DFT results

bare Ru(0001), ordered monolayer of the sulfonic acid C12H26O3S (R-SO3H → RSO3* + ½ H2, R = dodecyl), 4.54 molecules per nm², 2 per cell by rev-vdW-DF2 (remark: this kind of calculation missed its lab check; such changes were mostly too negative) → ΔΦ -3.05 eV
adsorbate-free Mo(110) surface, ordered monolayer of the phosphonic acid C11H25O4P (R-PO(OH)2 → RPO3H* + ½ H2, R = 11-hydroxyundecyl), coverage 4.09 molecules nm⁻², 2 per surface cell by r2SCAN+rVV10 on rev-vdW-DF2 geometries (remark: this kind of calculation missed its lab check; such changes were mostly too negative) → ΔΦ -2.01 eV
bare (0001) surface of α-Al2O3, ordered monolayer of the thiol C2H6S (R-SH → RS* + H*, R = ethyl, H* on a surface anion), coverage 3.41 molecules nm⁻², 2 per surface cell by BEEF-vdW on rev-vdW-DF2 geometries (remark: this kind of calculation missed its lab check; such changes were mostly too negative) → work function change upon coating (vacuum level shift, no band bending) 1.21 eV
adsorbate-free Ag(111) surface, ordered monolayer of the thiol C2H6S (R-SH → RS* + ½ H2, R = ethyl), coverage 4.63 molecules nm⁻², 1 per surface cell by rev-vdW-DF2 (remark: this kind of calculation missed its lab check; without the metal adatoms that real thiolates bind; such changes were mostly too negative) → ΔΦ -0.69 eV
bare monoclinic HfO2(001) substrate, ordered monolayer of the phosphonic acid C2H7O3P (R-PO(OH)2 → RPO3H* + H*, R = ethyl, H* on a surface anion), coverage 3.79 molecules nm⁻², 1 per surface cell by rev-vdW-DF2 (remark: this kind of calculation missed its lab check; such changes were mostly too negative) → work function change upon coating (vacuum level shift, no band bending) -1.64 eV
β-Si3N4(0001) surface with 6.0 OH/nm² and 6.0 NH/nm², ordered monolayer of the silanetriol C11H26O3Si (O-H* + R-Si(OH)3 → O-Si(OH)2R* + H2O, R = undecyl), coverage 2 molecules nm⁻², 1 per surface cell by r2SCAN+rVV10 on rev-vdW-DF2 geometries (remark: this kind of calculation missed its lab check; such changes were mostly too negative; the silanes aren't cross-linked) → work function change upon coating (vacuum level shift, no band bending) -0.26 eV
bare (101)-oriented anatase TiO2 substrate, ordered monolayer of the carboxylic acid C12H24O2 (R-COOH → RCOO* + H*, R = undecyl, H* on a surface anion), coverage 3.45 molecules nm⁻², 2 per surface cell by r2SCAN+rVV10 on rev-vdW-DF2 geometries (remark: this kind of calculation missed its lab check; such changes were mostly too negative) → work function change upon coating (vacuum level shift, no band bending) -1.04 eV
bare monoclinic WO3(001) substrate, ordered monolayer of the thiol C6H6S (R-SH → RS* + H*, R = phenyl, H* on a surface anion), coverage 3.69 molecules nm⁻², 2 per surface cell by r2SCAN+rVV10 on rev-vdW-DF2 geometries (remark: this kind of calculation missed its lab check; such changes were mostly too negative; protons moved, so the layer isn't quite the equation's product) → work function change upon coating (vacuum level shift, no band bending) -1.85 eV